Computed values

Tb2Mg (I4/mmm) by r²SCAN => width of the photon-energy interval showing hyperbolic behaviour 0.00 eV, chroma C* 4, L* 80, a* (+ red, − green) -1, CIELAB yellow-blue coordinate b* -4, minimum plasma energy over polarizations 2.55 eV
Th4Ge3S (I4/mmm) by r²SCAN => width of the photon-energy interval showing hyperbolic behaviour 0.00 eV, chroma C* 3, L* 70, a* (+ red, − green) 3, CIELAB yellow-blue coordinate b* -1, minimum plasma energy over polarizations 3.12 eV
Nb₃Bi (Pm-3n) by r²SCAN => width of the photon-energy interval showing hyperbolic behaviour 0.00 eV, chroma C* 4, L* 81, a* (+ red, − green) -2, CIELAB yellow-blue coordinate b* 3, minimum plasma energy over polarizations 2.21 eV
L21 ScCu₂In by r2SCAN+rVV10 => width of the photon-energy interval showing hyperbolic behaviour 0.00 eV, chroma C* 15, L* 73, a* (+ red, − green) 6, CIELAB yellow-blue coordinate b* 13, minimum plasma energy over polarizations 4.97 eV
ScAg₃ (Pmmn) by r²SCAN => width of the photon-energy interval showing hyperbolic behaviour 0.00 eV, chroma C* 13, L* 77, a* (+ red, − green) 1, CIELAB yellow-blue coordinate b* 13, minimum plasma energy over polarizations 3.70 eV
Y₃MgIn₂ (Cmmm) by r²SCAN => width of the photon-energy interval showing hyperbolic behaviour 0.00 eV, chroma C* 1, L* 81, a* (+ red, − green) 0.00, CIELAB yellow-blue coordinate b* 1, minimum plasma energy over polarizations 2.22 eV
Hf4CoGa (P4/nbm) by r²SCAN => width of the photon-energy interval showing hyperbolic behaviour 0.00 eV, chroma C* 2, L* 77.6, a* (+ red, − green) 2, CIELAB yellow-blue coordinate b* 1, minimum plasma energy over polarizations 2.70 eV
ScTi2O5 (C2/c) by r²SCAN => width of the photon-energy interval showing hyperbolic behaviour 0.00 eV, chroma C* 5, L* 42, a* (+ red, − green) -5, CIELAB yellow-blue coordinate b* -2, solar absorptance of a flat surface 80 %
LaAu₃In₄ (P4/mmm) by r2SCAN+rVV10 => width of the photon-energy interval showing hyperbolic behaviour 0.00 eV, chroma C* 3, L* 81, a* (+ red, − green) 1, CIELAB yellow-blue coordinate b* -2, minimum plasma energy over polarizations 3.82 eV
Pd₂GaTe (Pmmn) by r²SCAN => width of the photon-energy interval showing hyperbolic behaviour 0.00 eV, chroma C* 3.9, L* 77, a* (+ red, − green) 3, CIELAB yellow-blue coordinate b* 2, minimum plasma energy over polarizations 4.39 eV
Y₃Si₄ (Cmcm) by r²SCAN => width of the photon-energy interval showing hyperbolic behaviour 0.00 eV, chroma C* 3, L* 77, a* (+ red, − green) 3, CIELAB yellow-blue coordinate b* 0.0, minimum plasma energy over polarizations 2.73 eV
Co₂CuGe₂ (Pmma) by r²SCAN => width of the photon-energy interval showing hyperbolic behaviour 0.00 eV, chroma C* 2, L* 71.3, a* (+ red, − green) 2, CIELAB yellow-blue coordinate b* 2, minimum plasma energy over polarizations 3.08 eV